tetragonal TaRu2Pt [P4/mmm, No. 123], neutral platinum vacancy, 32-atom cell by HSE06 -> density of states within about 0.4 eV of the Fermi level 0.548 states/eV per atom
tetragonal Ca2Ru2O7 [I4_1/amd, No. 141], arsenic substituting for ruthenium, 1 in 8 by r2SCAN -> density of states within about 0.4 eV of the Fermi level 0.632 states/eV per atom
C11b Ti2Pd by SG4 -> density of states within about 0.4 eV of the Fermi level 0.784 states/eV per atom
FeSi2 [P4/mmm], Cr substituting for Fe, 1 in 8 by r2SCAN -> density of states within about 0.4 eV of the Fermi level 0.249 states/eV per atom
tetragonal Cr2B, cobalt substituting for chromium, 1 in 16 by PBEsol -> density of states within about 0.4 eV of the Fermi level 0.799 states/eV per atom
tetragonal Ca3In12Sn [P4/mmm, No. 123], cadmium substituting for indium (site 1 of 5), 1 in 24 by HSE06 -> density of states within about 0.4 eV of the Fermi level 0.417 states/eV per atom
trigonal Nb2W2S7Te [P3m1, No. 156], neutral antisite tellurium on the sulfur sublattice (site 1 of 7), 36-atom cell by rVV10 -> density of states within about 0.4 eV of the Fermi level 0.454 states/eV per atom
trigonal Co5Pt3Ni6 [P3m1, No. 156] by r2SCAN+rVV10 -> density of states within about 0.4 eV of the Fermi level 0.998 states/eV per atom, spin polarisation near the Fermi level -69.81 %, largest spin moment on one atom 2.086 μB
triclinic FeRh2Se4 [P-1, No. 2] by PBEsol -> density of states within about 0.4 eV of the Fermi level 0.631 states/eV per atom, largest spin moment on one atom 1.427 μB
La6As2SbBi3 [P-1], P substituting for Bi (site 2 of 2), 1 in 9 by PBEsol -> density of states within about 0.4 eV of the Fermi level 0.231 states/eV per atom
PdNi7GeSi7 [Pm] by PBEsol -> density of states within about 0.4 eV of the Fermi level 0.287 states/eV per atom
orthorhombic Mo5RuIrAl [Pmm2, No. 25] by r2SCAN -> density of states within about 0.4 eV of the Fermi level 0.583 states/eV per atom
cubic NbFe4Pd [F-43m, No. 216], neutral antisite niobium on the palladium sublattice, 24-atom cell by r2SCAN -> density of states within about 0.4 eV of the Fermi level 0.819 states/eV per atom, spin polarisation near the Fermi level -26.58 %, net spin moment of the cell 33.21 μB, largest spin moment on one atom 2.510 μB
Ti3C2Si [P63/mmc], Nb substituting for Ti (3-fold site), 1 in 24 by HSE06 -> density of states within about 0.4 eV of the Fermi level 0.253 states/eV per atom
tetragonal Pd4CuGaAs [P4/mmm, No. 123] by r2SCAN+D3(BJ)-ATM -> density of states within about 0.4 eV of the Fermi level 0.403 states/eV per atom
NbO [Pm-3m], Li substituting for Nb, 8.33% Li by r2SCAN -> density of states within about 0.4 eV of the Fermi level 0.325 states/eV per atom
rhombohedral ScRu2CoGa4 [R-3m, No. 166] by MGGAC -> density of states within about 0.4 eV of the Fermi level 0.373 states/eV per atom
monoclinic Sc3Pd2Ge4 [C2/m, No. 12], neutral interstitial hydrogen, 27-atom cell by PBEsol -> density of states within about 0.4 eV of the Fermi level 0.382 states/eV per atom
monoclinic CrTiTaC3 [Cm, No. 8], neutral tantalum vacancy (site 2 of 2), 24-atom cell by r2SCAN -> density of states within about 0.4 eV of the Fermi level 0.362 states/eV per atom, spin polarisation near the Fermi level 4.18 %, net spin moment of the cell 0.438 μB, largest spin moment on one atom 1.869 μB
hexagonal Y3NiPtAg3 [P-62c, No. 190] by PBEsol -> density of states within about 0.4 eV of the Fermi level 0.613 states/eV per atom, energy of mixing from Y3Pt2Ag3 and Y3Ni2Ag3 in the P-62m structure 4.894 meV/atom
rhombohedral Pt2Cu4Al9 [R3, No. 146], lead substituting for platinum (site 2 of 2), 1 in 4 by LDA -> density of states within about 0.4 eV of the Fermi level 0.290 states/eV per atom
tetragonal Zr2Pt3PdSi4 [P-4m2, No. 115] by r2SCAN+SOC (remark: doubtful: the average over energy may be far from the value at the Fermi level itself, and can even change the other way) -> density of states within about 0.4 eV of the Fermi level 0.361 states/eV per atom
TaPt3Se6Te2 [P3m1], neutral Se vacancy (site 1 of 6), 36-atom cell by LDA -> density of states within about 0.4 eV of the Fermi level 0.352 states/eV per atom
orthorhombic MoAu5 [Amm2, No. 38] by WC -> density of states within about 0.4 eV of the Fermi level 0.624 states/eV per atom, spin polarisation near the Fermi level 11.97 %, largest spin moment on one atom 0.789 μB
WCo5Pt6 [Cmmm] by r2SCAN -> density of states within about 0.4 eV of the Fermi level 0.695 states/eV per atom, spin polarisation near the Fermi level -39.47 %, largest spin moment on one atom 2.201 μB
monoclinic Hf8CN7 [P2/m, No. 10], neutral nitrogen vacancy (site 3 of 5), 32-atom cell by r2SCAN+D3(BJ)+SOC -> density of states within about 0.4 eV of the Fermi level 0.247 states/eV per atom
Ca2Cu3ZnGe4 [P-4m2], neutral B interstitial, 30-atom cell by r2SCAN+SOC -> density of states within about 0.4 eV of the Fermi level 0.312 states/eV per atom
tetragonal BaFeRhAs2 [I-4m2, No. 119], neutral antisite rhodium on the arsenic sublattice, 25-atom cell by r2SCAN (remark: doubtful: the cells may be in different spin or electronic states, so their differences needn't come from the stated change) -> density of states within about 0.4 eV of the Fermi level 0.667 states/eV per atom, net spin moment of the cell 13.13 μB
D022 TiAl3 by rMS-RPBEl -> density of states within about 0.4 eV of the Fermi level 0.457 states/eV per atom
tetragonal CaHf3Pd12 [P4/mmm, No. 123] by r2SCAN -> density of states within about 0.4 eV of the Fermi level 0.241 states/eV per atom
cubic perovskite BaMoO3 [Pm-3m, No. 221], selenium substituting for molybdenum, 1 in 8 by TM -> density of states within about 0.4 eV of the Fermi level 0.373 states/eV per atom
Hf3Ta2NbC6 [P3m1] by BLYP -> density of states within about 0.4 eV of the Fermi level 0.259 states/eV per atom